Computed values

## zinc metastannate (No. 38), on the lattice of ZnGeO3
HSE06 results
remark: without LO-TO splitting
highest optical phonon frequency at Γ: 879 cm-1

## ZrAl₂Ge (No. 139)
PBEsol results
lowest optical-branch frequency at the BZ center (negative for an imaginary mode): 90.19 cm-1
e-ph resistivity at 300 K (I ∥ ab): 30.38 μΩ-cm
phonon contribution to the c-axis resistivity at 300 K: 18.87 μΩ-cm
electron-phonon coupling strength λ: 0.467
electron mean free path at 300 K: 5.864 nm

## zinc-blende ZnS, +1% biaxial strain in the (111) plane
MS-PBEl results
theoretical minimum direct band gap: 2.376 eV
lab value: unstrained ZnS (zincblende, F-43m): band gap 3.8 eV (direct)

## chalcopyrite-type zinc germanium phosphide
SevenNet-l3i5+D3(BJ) (machine-learned potential) results
heat of formation: -0.2 eV/atom
lab value: formation enthalpy -96.7 kJ/mol

## Na₂H₆PtO₆ (No. 147)
r2SCAN results
remark: doubtful: it includes the strain energy of another functional's geometry
heat of formation: -1.2 eV/atom

## Zn₆SSe₄Te (No. 156)
PET-MAD-S 1.6 (machine-learned potential) results
atomic volume: 23 Å³ per atom

## HfIrCu (Cmcm)
PET-MAD-S 1.6 (machine-learned potential) results
heat of formation: -0.6 eV/atom

## CsRbCdZn2O4 (Cm)
PBEsol results
lowest optical-branch frequency at the BZ center (negative for an imaginary mode): 36.70 cm-1
⟨ε_∞⟩: 4.271
long-wavelength index of refraction (isotropic average): 2.067

## LaAg₂Pt₃ (No. 65)
HSE06 results
density of electronic states g(E) within roughly 0.2 eV on either side of the Fermi level: 0.299 states/eV per atom

## SnHf₃CGe₃ (No. 156)
HSE06 results
theoretical E_g: 0.0 eV

## TaRu2Al (Fm-3m), on the lattice of TaCo2Al
BEEF-vdW results
density of electronic states g(E) within roughly 0.2 eV on either side of the Fermi level: 0.045 states/eV per atom

## Zr₅TaAl₃C₃ (No. 8)
r2SCAN results
theoretical density: 6.234 g/cm³
⟨d_NN⟩: 2.410 angstrom
lattice parameter a: 5.667 angstrom
length of lattice vector b: 9.817 angstrom
c lattice constant: 7.464 angstrom
lattice angle β of the conventional cell: 104.7 deg